Compound	Space group	Theory	Result
Be1 Ni3 Zn2	P4/mmm	r2SCAN, harmonic	highest q = 0 phonon frequency from the analytic part of the r2SCAN dynamical matrix 495 cm-1; average phonon frequency ⟨ω⟩ calculated with r2SCAN 236 cm-1
In5 Li5 Ni3 O15 Zn2	C2	harmonic phonons (r2SCAN, with PBEsol+U's Born charges)	highest q = 0 phonon frequency from the analytic part of the r2SCAN dynamical matrix 621 cm-1; DFT (r2SCAN) frequency of the lowest-lying period-doubling lattice mode (imaginary taken as negative) 43 cm-1; average phonon frequency ⟨ω⟩ calculated with r2SCAN 308 cm-1; ω$_{upper}$/ω$_{lower}$ of the lowest phonon gap (r2SCAN, 1 if none) 1.01; r2SCAN zero-point vibrational energy 57.4 meV/atom